Fe₂CuCo₂NiCdGa in Pmm2, no. 25, superlattice with 1/1 periodicity by DFT-r2SCAN (remark: doubtful: it includes the strain energy of another functional's geometry) => formation energy 0.03 eV per atom
ZrWSe₄ in R3m, no. 160, superlattice with 1/1 periodicity by r2SCAN+rVV10 => electronic DOS in a window of about ±0.4 eV centered on the Fermi energy 0.261 states/eV per atom, shear modulus (VRH average) 24.48 GPa, polycrystalline Young's modulus (Hill) 62.07 GPa, elastic constant C11 145.4 GPa, elastic constant C12 57.66 GPa, elastic constant C13 9.95 GPa
Ni₄Si in I4/m, no. 87 by PET-OMat-S (machine-learned potential) => volume 10.7 Å³ per atom
YLuTa₂N₄ in P6̄m2, no. 187, superlattice with 2/2 periodicity by MACE-MPA-0 (machine-learned potential) => compression modulus 293 GPa
CdHgSn₂Se₂ in Pccm, no. 49, superlattice with 1/1 periodicity by DFT-r2SCAN => reflectance at 589 nm 52.17 %, imaginary refractive index (589 nm) 2.971, refractive index at a wavelength of 193 nm 0.754, imaginary refractive index (193 nm) 1.613
FeRuN₄ in P2₁2₁2, no. 18, superlattice with 2/2 periodicity by PET-OMat-S (machine-learned potential) => volume 8.4 Å³ per atom
Pd₅Sn in Cmmm, no. 65 by DFT-PBEsol => reflectance at 589 nm 61.85 %, refractive index at a wavelength of 589 nm 2.385, imaginary refractive index (589 nm) 3.681, imaginary refractive index (193 nm) 1.659
Ca₂Mg₄Se₃S₃ in P2/c, no. 13, superlattice with 2/2 periodicity by DFT (LDA) (remark: doubtful) => effective mass of electrons 0.44 mₑ
Cr₂FeGa in Immm, no. 71 by DFT-r2SCAN => volume 11.4 Å³ per atom
Cu₂ScAlO₄ in R3̄m, no. 166, superlattice with 1/1 periodicity by TASK => median optical transition energy 6.675 eV
SnS₂ in I4̄2d, no. 122 by DFT-r2SCAN => volume 28.8 Å³ per atom
PtZnO₂ in R3̄m, no. 166 by RPA@r2SCAN => formation energy -0.83 eV per atom